Computed values

1. dissociation of adsorbed PF3 into adsorbed PF2 and F on Ru(0001): rev-vdW-DF2 F-P bond length in the transition state (breaking bond) 2.11 Å, modulus of the imaginary harmonic frequency of the transition structure on a rigid slab 185 cm⁻¹, net adsorbate charge at the transition state from Bader analysis -0.49 e, zero-point energy correction to the forward activation energy -0.05 eV
2. amorphous Al2O3 (7.2 OH/nm²), etch step *Al + *OH + HCl(g) → *Al-Cl + H2O(g) (HCl turning OH into H2O), 1.11 nm² cell: ωB97M-V//r2SCAN+rVV10 (remark: not checked against measurements; one patch of a glass that a learned potential made; the surface is metastable, as it has a lower form) energy change of reaction, separated reactants to products after desorption -0.45 eV, reaction energy from the separated reactants to the adsorbed products, before desorption -0.81 eV, ΔE_des of the gaseous product 0.36 eV
3. PRh2 [Fm-3m]: RPBE (remark: not checked against measurements) ρ₀λ product (constant mean free path approximation) 9.86 ×10⁻¹⁶ Ω m²
4. amorphous mixed oxide of indium, gallium and zinc in the atomic proportions 2:1:1, O atom (bonded to 1 In, 2 Ga and 1 Zn; 2.55 Å from the defect) at an O vacancy holding two H (charge +2; as one H on metal and a hydroxyl; the missing O was bonded to 2 Ga and 1 Zn; nearest metals Ga at 1.8 Å, Ga at 1.9 Å, Zn at 2.1 Å, Ga at 2.5 Å and Ga at 3.7 Å): HSE06 on r2SCAN geometries (remark: such values missed their lab check; a learned potential made the glass; the sign means little, as η is near 1) ¹⁷O C_Q 3.94 MHz
5. Nb-substituted 2H-WSe2 (P63/mmc, 2% of W replaced, N_Nb = 3.2×10²⁰ cm⁻³), bulk layered crystal, periodic array of neutral dopants, at the undoped r2SCAN+rVV10 lattice, no spin-orbit coupling: LAK on r2SCAN+rVV10 geometries (remark: not checked against measurements) dopant-induced VB edge shift (host-core reference) 0.044 eV, unfolded spectral weight of the valence band maximum 97 %, fraction of the valence band edge state on niobium 2.7 %, energy shift of the bottom of the conduction band on doping, with the cores of the host atoms lined up 0.018 eV, unfolded weight at the conduction band edge Ec 99 %, Nb character of the CBM 0.5 %
6. ferroelectric LiTaO3 [R3c], interstitial Na: r2SCAN meta-GGA (remark: the guest may have taken a host atom's site) dNN(Na–O) at q = +1 2.14 Å
7. bare, unpassivated NiSi(010) (space group No. 62, Pnma setting, b shortest), surface Ni atom (bonded to 4 Si, and to Cl of the adsorbate; 0.1 Å above the adsorbate-free surface's top heavy atom) beside reacted BCl3 (split into BCl2 (on Ni and Si) and Cl (on Si)), coverage 0.89 per nm²: r2SCAN+rVV10 (remark: the thin slab distorts; the surface is metastable, as it has a lower form; other products may be lower) distance from Ni to its nearest bonded Si neighbour 2.25 Å, maximum Ni–Si bond length 2.34 Å, length of the Ni-Cl bond to the adsorbed species 2.40 Å
8. SiH3(NMe2) adsorbed on amorphous Si3N4 with 4.3 NH2 and 4.3 NH per nm², coverage 0.86 per nm², intact: RPBE-D3//r2SCAN+rVV10 (remark: not checked against measurements; one small patch, and a learned potential made the glass; the surface is metastable, as it has a lower form) E_ads (negative for stable adsorption) -0.61 eV
9. AlN(10-10), with one NH2 on each top Al and one H on each top N, reaction N-H* + SiH3(NiPr2) → N-SiH3* + HNiPr2 (first ligand exchange), 0.93 nm² cell: rev-vdW-DF2//r2SCAN+rVV10 (remark: r2SCAN+rVV10 missed its lab check on barriers; a higher saddle may lie on the way) ΔE‡ (from the adsorbed state) 0.88 eV, ETS relative to separated reactants 0.41 eV, reverse activation energy from the adsorbed products 0.84 eV, energetic span of the reaction path, desorption included (largest rise from any state to a later one) 0.88 eV
10. single gas-phase pair of neutral Cl and Xe atoms, lowest electronic state found, relative to the separate atoms: scalar-relativistic ωB97M-V (remark: not checked against measurements) interatomic potential at 2 Å 4.201 eV, interatomic potential at 2.2 Å 1.784 eV, interatomic potential at 2.4 Å 0.642 eV, interatomic potential at 2.6 Å 0.149 eV, interatomic potential at 2.8 Å -0.035 eV
11. bare TiN(100) surface, reaction RuO4 → RuO3* + O* at a full inhibitor layer of isopropanol (bound by iPrOH → C3H7O* + ½ H2; 5.0 per nm²), less one molecule per cell,, 1.78 nm² cell: rev-vdW-DF2//r2SCAN+rVV10 (remark: not checked against measurements; its electronic state is in doubt; other bonds change too) ΔEr for forming the adsorbed products from the non-interacting reactants -6.89 eV
12. surface reaction AlH2Cl_ads → AlH2_ads + Cl_ads on NiAl(110), Al/Ni termination: r2SCAN+rVV10//rev-vdW-DF2 (remark: this method puts whole depositions too far uphill) ΔrE for separately adsorbed species 0.47 eV
13. Sc-doped β-Ga2O3 (C2/m, 4.17% of Ga sites substituted, 1.6×10²¹ cm⁻³), periodic array of neutral dopants, site beside 6 O, at the undoped r2SCAN lattice, site symmetry m, no spin-orbit coupling: HSE06 on r2SCAN geometries (remark: not checked against measurements) doped-to-undoped conduction band velocity ratio at the filling level for one electron per dopant, corrected for supercell band folding 0.99, spectral weight of the unfolded conduction band at the level corresponding to one electron per dopant 97 %, scandium admixture in the conduction band at the level reached if each dopant gave one electron 0.5 %, host CB weight on the substitution site before doping (at EF for one electron per dopant) 2.1 %
14. octafluorocyclobutane adsorbed on bare rutile SnO2(110), coverage 0.78 per nm², intact: rev-vdW-DF2//r2SCAN+rVV10 (remark: not checked against measurements; depends on the slab's thickness) E_ads (negative for stable adsorption) -0.44 eV
15. vapor-phase oxidative addition (OA) step RhCl(PF3) + SiH2Cl2 → RhH(SiHCl2)Cl(PF3): ωB97X-D3(BJ) transition-state entropy at 298 K and 1 bar (relative to the separated reactants, triplet path, step 2 of 2) -159.4 J/(mol K), zero-point contribution to the transition-state enthalpy (relative to the separated reactants, triplet path, step 2 of 2) -5.7 kJ/mol
16. WCl5 + NCO dissociation channel of the isolated WCl5(NCO) molecule: B2GP-PLYP-D3(BJ)//ωB97X-D3(BJ) (remark: not checked against measurements) 0 K bond dissociation energy 2.98 eV
17. pristine rutile TiO2(110), reaction Ti* + CH3OH(g) → Ti(OCH3)* + H* (on O) at a top Ti atom (originally bonded to 5 O), 1.15 nm² cell: RPBE//r2SCAN+rVV10 (remark: not checked against measurements; sensitive to the slab's thickness) reaction energy of ligand uptake -0.57 eV
18. gas-phase ion-pair formation e⁻ + SiH3(OEt) → SiH3⁻ + OEt⁺ (rearranged) + e⁻: CCSD(T)//ωB97X-D3(BJ) (remark: not checked against measurements) 0 K thermochemical limit for the reaction 9.68 eV
19. zinc blende Si0.5Ge0.5, missing silicon atom, an ordered alloy, charge -3, spin 1/2, about C2v symmetry, nucleus: Si with 4 Ge at 2.41 to 2.47 Å, 2.47 Å from the atom with the most spin, mean of 2 alike: PBEsol on HSE06 geometries atomic spin population (Voronoi partitioning) 0.054 electrons
20. zircon-type HfO4Si, boron incorporated on the silicon sublattice, in its lowest form at each charge: DD-r2SCAN (remark: the supercell may bias an open shell's anisotropy; not checked against measurements) formation energy sensitivity to equibiaxial tensile strain in the (001) plane for the defect with charge 0, ∂E_form/∂ε 47 meV/%, minimum ∂E_form/∂ε over orientations, uniaxial tension along [100] with lateral relaxation, charge state 0 -16 meV/%, dE_f/dε for uniaxial stress ∥ [100] (ε > 0 in tension, q = 0, max. over orientations) 62 meV/%
21. GaN [P6_3mc], slip by 1/3[-12-10] on the (10-10) plane, between atomic planes 1.86 Å apart, under 3% tensile strain along the plane's normal, counting the work against that constant stress: PBEsol on r2SCAN geometries (remark: not checked against measurements) unstable stacking-fault energy, relaxed only along the normal 2178 mJ/m²
22. perovskite SrTiO3 with 1 Y for Ti and 1 Nb for Ti in 8 formula units, lowest arrangement found, stress-free, space group P1, pseudocubic axes a ≤ b ≤ c: DFT (PBEsol) (remark: not checked against measurements; omits the quantum motion that keeps real SrTiO3 non-polar; includes local shifts around the defects) average polar shift of Ti in the a direction 0.090 Å, avg. Ti polar shift ∥ b 0.097 Å, average Ti polar off-centering along c 0.130 Å
23. the aqueous half-reaction [Ru(C2H8N2)(H2O)4]³⁺ + e⁻ ⇌ [Ru(C2H8N2)(H2O)4]²⁺, ligand, in any protonation state: ethylenediamine: ωB97M-V/SMD//B3LYP-D4 with 12 explicit outer waters (remark: the method's mean absolute error on like measurements is 0.19 V) standard electrode potential relative to the standard hydrogen electrode (SHE) 0.14 V
24. gas-phase dissociation InH(NMe2) → InH + NMe2: B2GP-PLYP-D3(BJ)//ωB97X-D3(BJ) (remark: not checked against measurements) 0 K bond dissociation energy 1.12 eV